Computed values

At the LDA level, polar orthorhombic ZrO2 (space group Pca2₁) (-3% biaxially strained (011) film, homogeneous polarization reversal by polar/spacer layer interchange) (remark: not checked against measurements) shows a switching barrier of 22.1 meV per formula unit and a spontaneous polarization (half the charge switched along c) of 60.8 μC/cm². At the r2SCAN+rVV10 with HSE06 band edges level, a Ba dopant on a Sb site in Bi1 Sb1 Te3 (P2/m) (ordered alloy, elemental reference states for all atomic chemical potentials) (remark: an unsure finite-size correction; not checked against measurements) shows a formation energy with Fermi level in mid gap of -3.17 eV and a most stable charge with Fermi level in mid gap of -1 e. At the HISS level, a S dopant on an O site in α-quartz germania (spin-polarized, total moment 1 μB at charge state +1 and 0 μB at charge state 0) (remark: the same atoms are lower as another defect; such barriers missed their lab check, and real ones can be far lower) shows a classical capture barrier from the configuration-coordinate curves (hole capture at charge 0) of 0.38 eV and a Marcus capture barrier (hole capture at charge 0) of 0.30 eV. According to r2SCAN+rVV10//rev-vdW-DF2, HCHO* → CH2* + O* on ethylbenzene-precovered Mo(110) (1.7 molecules/nm²) (1.75 nm² cell, PhEt: ethylbenzene) (remark: not checked against measurements; the search may have missed a lower arrangement of the layer) has a reaction energy (each species adsorbed separately) of -1.76 eV. According to RPBE on rescaled rev-vdW-DF2 geometries, a single Zr impurity on a subsurface Co site 4.0 Å deep in ferromagnetic Co(0001) (remark: the same calculation in rev-vdW-DF2 missed its lab check on pure metals) has a substitution energy (Zr taken from solid Zr, Co returned to ferromagnetic solid Co) of 0.33 eV. According to DD-RSH-CAM, a C dopant on a Mg site in Mg1 Se8 Zn7 (F-43m) (ordered alloy) has a distance from the C atom to its nearest neighbour, Se (charge +2) of 2.03 Å, a displacement of the C atom from the lattice site (charge +2) of 0.01 Å, a distance from the C atom to its nearest neighbour, Se (charge +1) of 1.94 Å, a displacement of the C atom from the lattice site (charge +1) of 0.52 Å, a distance from the C atom to its nearest neighbour, Se (charge 0) of 2.20 Å and a displacement of the C atom from the lattice site (charge 0) of 0.02 Å. At the PBE0-D3(BJ)/SMD//B3LYP-D4 level, Ge–Ge bond oxidation in GeH(GeH3)2-GeH3 (a germanium cluster model) by H2O2 in aqueous solution (oxidation by a one-step mechanism, 1 mol dm⁻³ etchant, 3 explicit water molecules added) (remark: this method missed its lab check) shows a Gibbs energy of the transition state relative to the separated reactants (2 Ge-O bonds form, Ge-Ge breaks and O-O breaks, 25 °C) of 167.7 kJ/mol. According to optB88-vdW//rev-vdW-DF2, HF adsorbed on the Co/Si termination of CoSi2(110) (remark: the same calculation in rev-vdW-DF2 missed its lab check on binding energies) has a harmonic free energy of adsorption at 10 Pa (200 °C) of 0.69 eV, a harmonic free energy of adsorption at 10 Pa (300 °C) of 0.87 eV and a harmonic free energy of adsorption at 10 Pa (400 °C) of 1.05 eV.